Computed values

Q: What does r2SCAN give for CoNi2Ag3Al6 (Pm)?
A: The mean Ag-site bond distance (CN = 14) is 2.846 Å.

Q: What does LDA give for SnPtS2Se2 (No. 6)?
A: The hole effective mass mh* harmonically averaged over directions is 0.573 m0.